WOBr₃⁻ formation by electron attachment to gas-phase WOBr₄ with loss of a neutral bromine atom | B2GP-PLYP-D3(BJ)//ωB97X-D3(BJ) (remark: not checked against measurements) | thermochemical threshold energy at 0 K -0.04 eV
the gas-phase ion-pair formation e⁻ + SeCl(SH) → SeCl⁺ + SH⁻ + e⁻ | r2SCAN-D4//ωB97X-D3(BJ) (remark: not checked against measurements) | thermochemical threshold energy at 0 K 9.44 eV
gas-phase dissociative electron attachment e⁻ + Hdmamp → dmamp + H⁻, parent molecule: 1-dimethylamino-2-methyl-2-propanol, dmamp: 1-dimethylamino-2-methyl-2-propoxyl radical | PBE0-D3(BJ)//ωB97X-D3(BJ) (remark: not checked against measurements) | thermochemical threshold energy at 0 K 3.63 eV
polar dissociation of an isolated OsO₂Cl₂ molecule to OsO₂Cl⁺ and Cl⁻ by electron impact | B2GP-PLYP-D3(BJ)//ωB97X-D3(BJ) (remark: not checked against measurements) | thermochemical threshold energy at 0 K 8.71 eV
gas-phase electron-impact dissociative ionization e + SOF₄ → SF₄⁺ + O + 2e | B2GP-PLYP-D3(BJ)//ωB97X-D3(BJ) (remark: not checked against measurements) | thermochemical threshold energy at 0 K 15.28 eV
ionizing electron–WF₂(NH₂) collision in the gas phase that yields the WF₂ cation, a neutral NH₂ fragment and 2 free electrons | PBE0-D3(BJ)//ωB97X-D3(BJ) (remark: not checked against measurements; a ground state's spin is unsure) | thermochemical threshold energy at 0 K 12.27 eV
polar dissociation of an isolated HfOCl₂ molecule to HfOCl⁺ and Cl⁻ by electron impact | r2SCAN-D4//ωB97X-D3(BJ) (remark: not checked against measurements) | thermochemical threshold energy at 0 K 9.10 eV
gas-phase dissociative ionization e⁻ + ZrCp(NH2) → Zr(NH2) + Cp⁺ + 2 e⁻ | B2GP-PLYP-D3(BJ)//ωB97X-D3(BJ) (remark: not checked against measurements; a ground state's spin is unsure; spin-contaminated) | thermochemical threshold energy at 0 K 12.88 eV
the gas-phase dissociative ionization e⁻ + RuClBr2 → RuClBr + Br⁺ + 2 e⁻ | B2GP-PLYP-D3(BJ)//ωB97X-D3(BJ) (remark: not checked against measurements) | thermochemical threshold energy at 0 K 13.72 eV
gas-phase dissociative ionization e⁻ + InH2(NEtMe) → InH2⁺ + NEtMe + 2 e⁻ | CCSD(T)//ωB97X-D3(BJ) (remark: not checked against measurements) | thermochemical threshold energy at 0 K 9.47 eV
gas-phase dissociative ionization e⁻ + Ti(OiPr)4 → Ti(OiPr)3⁺ + OiPr + 2 e⁻ | B2GP-PLYP-D3(BJ)//ωB97X-D3(BJ) (remark: not checked against measurements) | thermochemical threshold energy at 0 K 10.44 eV
the gas-phase dissociative ionization e⁻ + BMe2(OtBu) → BMe2 + OtBu⁺ (rearranged) + 2 e⁻ | PBE0-D3(BJ)//ωB97X-D3(BJ) (remark: not checked against measurements) | thermochemical threshold energy at 0 K 11.45 eV
the gas-phase dissociative ionization e⁻ + AsO2 → AsO + O⁺ + 2 e⁻ | PBE0-D3(BJ)//ωB97X-D3(BJ) (remark: not checked against measurements) | thermochemical threshold energy at 0 K 17.44 eV
dissociative ionization of gaseous CH₂ into CH + H⁺ + 2 e⁻ by electron impact | CCSD(T)//ωB97X-D3(BJ) (remark: not checked against measurements) | thermochemical threshold energy at 0 K 17.88 eV
the gas-phase ion-pair formation e⁻ + Nb(NMe2)3 → Nb(NMe2)2⁺ + NMe2⁻ + e⁻ | PBE0-D3(BJ)//ωB97X-D3(BJ) (remark: not checked against measurements) | thermochemical threshold energy at 0 K 8.47 eV
gas-phase ion-pair formation e⁻ + SnMeF2 → SnF2⁻ + CH3⁺ + e⁻ | ωB97M-V//ωB97X-D3(BJ) (remark: not checked against measurements) | thermochemical threshold energy at 0 K 9.43 eV
fragmentation of a free SrF molecule into atomic strontium and the F⁻ anion upon electron capture | ωB97M-V//ωB97X-D3(BJ) (remark: not checked against measurements) | thermochemical threshold energy at 0 K 2.06 eV
the gas-phase ion-pair formation e⁻ + MoMeF3 → MoMeF2⁺ + F⁻ + e⁻ | r2SCAN-D4//ωB97X-D3(BJ) (remark: not checked against measurements) | thermochemical threshold energy at 0 K 10.24 eV
gas-phase dissociative ionization e⁻ + Ru(EtCp)(CO)2 → Ru(EtCp)(CO)⁺ + CO + 2 e⁻ | ωB97M-V//ωB97X-D3(BJ) (remark: not checked against measurements; far from the other functionals) | thermochemical threshold energy at 0 K 8.32 eV
gas-phase negative ion formation via e⁻ + ReOF₅ → ReOF₄ + F⁻ | r2SCAN-D4//ωB97X-D3(BJ) (remark: not checked against measurements) | thermochemical threshold energy at 0 K -0.06 eV
ionizing electron–IrCl(OH) collision in the gas phase that yields the IrCl cation, a neutral OH fragment and 2 free electrons | PBE0-D3(BJ)//ωB97X-D3(BJ) (remark: not checked against measurements) | thermochemical threshold energy at 0 K 12.77 eV
dissociative electron attachment to gas-phase InH₃(AsH₃) producing InH₃⁻ and AsH₃ | B2GP-PLYP-D3(BJ)//ωB97X-D3(BJ) (remark: not checked against measurements) | thermochemical threshold energy at 0 K -0.09 eV
gas-phase dissociative ionization e⁻ + RhCp(CO)2 → RhCp(CO)⁺ + CO + 2 e⁻ | ωB97M-V//ωB97X-D3(BJ) (remark: not checked against measurements; far from the other functionals) | thermochemical threshold energy at 0 K 8.87 eV
gas-phase dissociative electron attachment e⁻ + SnF4(PMe3) → SnF3(PMe3) + F⁻ | B2GP-PLYP-D3(BJ)//ωB97X-D3(BJ) (remark: not checked against measurements) | thermochemical threshold energy at 0 K 1.52 eV
gas-phase negative ion formation via e⁻ + GeCl₂Br₂ → GeClBr₂ + Cl⁻ | PBE0-D3(BJ)//ωB97X-D3(BJ) (remark: not checked against measurements) | thermochemical threshold energy at 0 K 0.10 eV
gas-phase dissociative ionization e⁻ + AlMe2(vinyl) → AlMe2 + C2H3⁺ + 2 e⁻ | CCSD(T)//ωB97X-D3(BJ) (remark: not checked against measurements) | thermochemical threshold energy at 0 K 12.57 eV
gas-phase ion-pair formation e⁻ + SiMe2F(NHSiMe3) → SiMeF(NHSiMe3)⁺ + CH3⁻ + e⁻ | r2SCAN-D4//ωB97X-D3(BJ) (remark: not checked against measurements) | thermochemical threshold energy at 0 K 9.95 eV
gas-phase dissociative ionization e⁻ + PH2(NHtBu) → PH(NHtBu) + H⁺ + 2 e⁻ | r2SCAN-D4//ωB97X-D3(BJ) (remark: not checked against measurements) | thermochemical threshold energy at 0 K 16.63 eV
CF₃O⁻ formation by electron attachment to gas-phase CF₃OO with loss of a neutral oxygen atom, parent molecule: trifluoromethylperoxyl radical | r2SCAN-D4//ωB97X-D3(BJ) (remark: not checked against measurements) | thermochemical threshold energy at 0 K -1.67 eV
gas-phase ion-pair formation e⁻ + Mo(EtCp)2 → Mo(EtCp)⁺ (rearranged) + EtCp⁻ + e⁻ | r2SCAN-D4//ωB97X-D3(BJ) (remark: not checked against measurements) | thermochemical threshold energy at 0 K 9.28 eV
gas-phase dissociative ionization e⁻ + GaMe2 → GaMe⁺ + CH3 + 2 e⁻ | ωB97M-V//ωB97X-D3(BJ) (remark: not checked against measurements) | thermochemical threshold energy at 0 K 9.18 eV
the gas-phase dissociative electron attachment e⁻ + Co(CO)2(NO)(NCMe) → Co(CO)2(NCMe)⁻ + NO, NCMe: acetonitrile | B2GP-PLYP-D3(BJ)//ωB97X-D3(BJ) (remark: not checked against measurements; the double hybrid and the other functionals disagree) | thermochemical threshold energy at 0 K -2.24 eV